First-principles data

We ran r2SCAN+rVV10 on NbSb2O3 (P4/mmm) (remark: doubtful: the cell and its end members may not have kept one structure) and found that its formation energy referenced to the Pm-3m phases of NbO and SbO is 191.6 meV/atom.